Crystal  Space group  System  Functional  Remark  Isotropic hyperfine coupling constant of ¹⁷⁷Hf [MHz]  ¹⁷⁷Hf anisotropic hyperfine parameter b (A∥ = a + 2b) [MHz]
monoclinic HfO2  P2_1/c  substitutional barium on the hafnium site (BaHf), charge -1, spin 1/2, about C1 symmetry, nucleus: Hf with 7 O at 2.00 to 2.75 Å, 2.75 Å from the atom with the most spin  PBEsol on HSE06 geometries  this charge is never the stable one; the isotropic part lacks core polarization  -11.9  0.03
HfO4Zr  Pc  titanium-aluminum pair (TiHf–AlZr), polar orthorhombic phase, Hf and Zr in alternate (001) planes, charge 0, spin 1/2, about C1 symmetry, nucleus: Hf with 7 O at 2.00 to 2.31 Å, 2.31 Å from the atom with the most spin  DD-PBE0 on HSE06 geometries  a lower, rearranged state exists; the isotropic part lacks core polarization  -12.1  -0.20
hafnon (HfO4Si)  -  fluorine-fluorine pair (FO–FO), charge +1, spin 1/2, about C2 symmetry, nucleus: Hf with 8 O at 2.11 to 2.31 Å, 5.52 Å from the atom with the most spin, mean of 2 alike  hybrid DFT (HSE06)  this charge is never the stable one; the isotropic part lacks core polarization  2.27  0.12
alpha-Al2O3  -  hafnium-calcium pair (HfAl–CaAl), charge +1, spin 1/2, about C1 symmetry, nucleus: Hf with 6 O at 2.00 to 2.07 Å, part of the defect, 5.35 Å from the atom with the most spin  hybrid DFT (HSE06)  the isotropic part lacks core polarization  -0.17  0.03
AlN  -  zirconium-hafnium pair (ZrAl–HfAl), charge 0, spin 1, about Cs symmetry, nucleus: Hf with 5 N at 2.05 to 2.88 Å, part of the defect, 2.84 Å from the atom with the most spin  DD-PBE0 on HSE06 geometries  hardly checked against measurements for such a metal; the ground state is unsure; the orbital term is left out, and may be large; the isotropic part lacks core polarization  15.7  -5.74